Task: estimate the r²SCAN result for AgPaV2O8 (P-3m1).
Answer: shortest V–O bond length 1.60 Å, shortest Pa–O bond length 2.16 Å and shortest Ag–O bond length 2.57 Å

Q: What does r2SCAN+rVV10 shifted to the HSE06 gap give for C16H14Cl2O3 (P21)?
A: The refractive index at 589 nm in a direction 12° from the a axis is 1.65, the real part of the refractive index for E ∥ b at 589 nm is 1.94 and the principal index of refraction at λ = 589 nm with vibration direction 13° from c is 2.10.